Calculated properties

Calculations on RbU$_{2}$O$_{6}$ (Cmcm, orthorhombic) with r2SCAN yield a V/N of 18.5 Å³ per atom.

Calculations on Sc$_{2}$Pt$_{3}$Zn (P$\bar{3}$m1, trigonal) with r2SCAN yield a formation energy per atom of -1.09 eV per atom.

With r2SCAN, we obtain for ScRhBi (P$\bar{6}$2m, hexagonal) a formation energy per atom of -0.69 eV per atom.

With r2SCAN+rVV10, we obtain for Cs2PbCuCl6 (I4/mmm) a maximum spin polarization of the current over all directions of 0.0 %, a maximum altermagnetic spin splitting of 0.00 eV and an average AM spin splitting of 0.000 eV.

With r2SCAN, we obtain for VCoAsTe (P3m1) a formation energy per atom of -0.29 eV per atom.

With r2SCAN+rVV10, we obtain for ThCI$_{3}$ (C2/m, monoclinic) a net magnetic moment μ of 0.00 μB per atom.

Calculations on DyCoB2 (Pnma) with PBE yield a formation energy per atom of -0.53 eV per atom.

Calculations on CsTl$_{2}$SbF$_{6}$ (P$\bar{1}$, triclinic) with r2SCAN+rVV10 yield a V/N of 20.2 Å³ per atom.

With r2SCAN, we obtain for Co$_{9}$Pt (Amm2, orthorhombic) a net magnetic moment μ of 1.66 μB per atom.

With r2SCAN, we obtain for V$_{2}$BeB$_{2}$ (P4/mbm, tetragonal) a mass density of 4.96 g/cm3, a ΔE vs. competing phases of 139 meV per atom, a crystal binding energy relative to isolated atoms of 5.70 eV per atom and a DOS at the Fermi level of 0.60 per eV per atom.

Calculations on Tl$_{3}$LuV$_{2}$O$_{8}$ (P$\bar{3}$m1, trigonal) with r2SCAN+rVV10 yield a net magnetic moment μ of 0.00 μB per atom.

Calculations on U$_{4}$ON$_{3}$ (R$\bar{3}$m, rhombohedral) with r2SCAN yield a V/N of 14.7 Å³ per atom.

Calculations on Na$_{2}$Al$_{2}$Ti$_{3}$O$_{9}$ (P$\bar{3}$m1, trigonal) with r2SCAN yield a net magnetic moment μ of 0.12 μB per atom.

With HSE06, we obtain for FeZrF$_{6}$ (C2/m, monoclinic) a calculated band gap E$_{g}$ of 3.80 eV.

Calculations on GdIr6SnB2 (P4/mmm) with PBE yield a formation energy per atom of -0.29 eV per atom.

Calculations on KVWBr6 (P3) with r2SCAN+U yield a maximum on-site magnetic moment of 2.53 μ_B, a saturation magnetic polarisation J$_{s}$ of 0.00 T and an energy gain of the FM state over the most stable alternative spin configuration of -123 meV per magnetic atom.